Simulation summary

When KRb5F6 in C2/m is calculated with PBEsol, the speed of sound (shear waves, polycrystal) is 1.999 km/s and the elastic-constant Debye temperature T$_D$ is 238.6 K.